First-principles data

Task: estimate the PBEsol + Boltzmann transport with a constant relaxation time result for W₃NiB₃ (No. 63) (r²SCAN geometry, a < b < c setting) (remark: the same calculation in r2SCAN missed its lab check on Hall coefficients for a constant mean free path).
Answer: normal Hall coefficient at 295 K (low field along a, negative for n-type conduction) -3.42 ×10⁻¹⁰ m³/C, ordinary low-field Hall coefficient R_H for B ∥ b at 295 K (negative for electrons) -2.04 ×10⁻¹⁰ m³/C, low-field ordinary Hall coefficient R_H at 295 K for B ∥ c -3.92 ×10⁻¹⁰ m³/C and ordinary ⟨R_H⟩ (295 K, B → 0, orientation average) -3.13 ×10⁻¹⁰ m³/C

Q: What does optB88-vdW//rev-vdW-DF2 give for Pt(111) with adsorbed Pt(CH₃)₃ (remark: the same calculation in rev-vdW-DF2 missed its lab check)?
A: The E_f [reference phases: Pt(s), CH₄(g), H₂(g)] is 1.59 eV.

Task: estimate the r²SCAN+rVV10 result for the reaction Si-N + NH3 → Si-NH2 + H-N of one molecule with one Si-N bond in amorphous Si3N4 (at one 1.74 Å bond picked as typical, with the attacked Si bonded to 4 N, and the leaving N to 3 Si at angles of 109° and 130° to the bond, at the transition state) (remark: a learned potential made the glass; the attacked bond doesn't fully break; a higher saddle may lie on the way).
Answer: QTAIM charge of the attacked Si center 3.10 e, net Bader charge on the departing N -2.16 e, Bader charge q of the N from the incoming molecule -1.62 e and Bader charge on the transferred H atom 0.49 e

Q: What does HSE06 on r²SCAN+rVV10 geometries give for monoclinic (P21/c) HfO2 with Si on 6.25% of the cation sites (clamped to the polar phase's (111) plane at -1% biaxial strain, in its own lowest orientation, one quasi-random Hf30Si2O64 cell) (remark: not checked against measurements; the monoclinic phase is strongly distorted)?
A: The calculated band gap (counting any defect levels) is 6.14 eV.

Q: What does DFT-r2SCAN give for an O vacancy with added H and F near the interface of amorphous Al2O3 on amorphous InGaZnO4 (2.4 Å into the amorphous InGaZnO4 from interface 1) (remark: one site in one model; a nearby site is lower; a lower state of another sort isn't counted; a lower structure may be missing; not checked against measurements)?
A: The passivation reaction energy (negative if exothermic) exchanging atoms with H₂ molecules and F₂ molecules, Fermi level at mid-gap of amorphous InGaZnO₄ is -5.80 eV and the passivation reaction energy (negative if exothermic) from HF (Fermi level at mid-gap of amorphous InGaZnO4) is -2.98 eV.

Task: estimate the DFT-HSE06 result for polar o-Hf₀.₅Zr₀.₅O₂ with 12.5% of the cations replaced by Nd and 3.12% of the O sites left vacant as compensation (cell and ions relaxed to zero stress, single Hf₁₄Zr₁₄Nd₄O₆₂ SQS cell) (remark: not checked against measurements).
Answer: cell length a 5.297 Å, b-axis length 5.106 Å and unit-cell parameter c 5.161 Å

Task: estimate the PBE0-D3(BJ)//ωB97X-D3(BJ) result for dissociative ionization of gaseous NiF₂ into NiF + F⁺ + 2 e⁻ by electron impact (remark: not checked against measurements).
Answer: reaction threshold energy from thermochemistry at 0 K 22.52 eV

Task: estimate the DD-RSH-CAM result for Cu on B's site in zinc-blende BP (F-43m) (remark: this method missed its lab check on levels).
Answer: zero-phonon energy for electron capture at a centre of charge 0 1.15 eV, lattice relaxation energy for electron capture by the 0 charge state 0.13 eV, average phonon energy for electron capture in charge state 0 80 meV, Huang–Rhys factor (lower bound) for electron capture in the 0 charge state 1.7, classical barrier for electron capture by multiphonon emission at a center of charge 0 1.89 eV and free-to-bound emission peak (radiative electron capture, initial q = 0) 1.01 eV

Task: estimate the r²SCAN+rVV10 result for a free-standing (001) slab of polar orthorhombic (Pca21) ZrO₂ with 6 cation layers (polar c axis, OH⁻ groups added to the positive face and H⁺ ions to the negative face, 1 of each per 27 Å² surface cell) (remark: not checked against measurements).
Answer: interlayer separation Δz between cation planes 1 and 2 (plane 1 at the positive polar surface) 2.441 Å, interlayer separation Δz between cation planes 2 and 3 (plane 1 at the positive polar surface) 2.526 Å, interlayer separation Δz between cation planes 3 and 4 (plane 1 at the positive polar surface) 2.526 Å, interlayer separation Δz between cation planes 4 and 5 (plane 1 at the positive polar surface) 2.553 Å and interlayer separation Δz between cation planes 5 and 6 (plane 1 at the positive polar surface) 2.508 Å

Q: What does r²SCAN+rVV10 give for the reaction Zn-O + H2O → Zn-OH + H-O of one molecule with one Zn-O bond in a-Zn₂SiO₄ (at one 1.96 Å bond picked as typical, with the attacked Zn bonded to 4 O, and the leaving O to 1 Si and 2 Zn at angles of 113° and 121° to the bond, with the molecule beside it, before it reacts) (remark: a learned potential made the glass; other bonds change too)?
A: The QTAIM charge of the attacked Zn center is 1.38 e, the net Bader charge on the departing O is -1.47 e, the Bader charge q of the O from the incoming molecule is -1.32 e and the Bader charge on the transferred H atom is 0.66 e.

Q: What does rev-vdW-DF2 give for an ordered monolayer of the carboxylic acid C9H18O2 (R-COOH → RCOO* + ½ H2, R = octyl) on pristine (0001) facet of Co (Γ = 5.44 molecules nm⁻², 2/cell) (remark: not checked against measurements; uncertain by about 0.2 μB)?
A: The adsorption-induced change in the spin magnetic moment of the ferromagnetic slab is -0.1 μB per molecule.

Q: What does ωB97M-V//ωB97X-D3(BJ) give for the product complex of the gas-phase reaction Al(CH3CH(CH3)O)(CH3)2 + Si(OH)(OSiH3)3 → Al(CH3)2(OH) + Si(OSiH3)3(OCH(CH3)2) (singlet; second reactant: a molecular model of a lone silanol; surface modeled: silica) (remark: not checked against measurements)?
A: The enthalpy change from the free reactants at 298 K is -111.9 kJ mol⁻¹.

Q: What does DD-r²SCAN give for Ga on N's site in wurtzite GaN (P63mc) (net spin 3 μB at charge +1 and 2 μB at charge 0)?
A: The ΔQ (+1/0) is 1.68 amu^½ Å and the largest atom displacement on changing charge state, +1/0 is 0.10 Å.

Q: What does scalar-relativistic LDA give for a pair of neutral K and Pd atoms in vacuum (lowest state identified, atoms colliding head-on, vs. initial relative kinetic energy) (remark: not checked against measurements)?
A: The r_min(E = 1000 eV) is 0.578 Å and the r_min(E = 3000 eV) is 0.3947 Å.

Task: estimate the r²SCAN ΔSCF on r²SCAN+rVV10 geometries result for an N atom (in a molecule with no bond to the surface; bonded to 2 C and Zr; one of 3 alike) of intact adsorbed ZrCp(NMe2)3 on amorphous SiO₂ surface at a coverage of 4.1 OH per nm² (adsorbed at an areal density of 0.69/nm²) (remark: its lab check passed, but had no case like this; one small patch, and a learned potential made the glass; the surface is metastable, as it has a lower form; at best metastable, as a reacted form is lower).
Answer: BE(N 1s) relative to E_vac of the surface prior to adsorption (single-line experimental calibration) 403.46 eV

Task: estimate the rev-vdW-DF2 result for the reaction NH3* + F* → NH2* + HF* on Rh(111) precovered with 6.0 N per nm² (simulation cell of 1.01 nm² in the surface plane) (remark: this method missed its lab check on clean surfaces' barriers; the layer has a lower arrangement that the search missed).
Answer: transition-state energy relative to that on the clean surface, both referenced to the gas phase 0.22 eV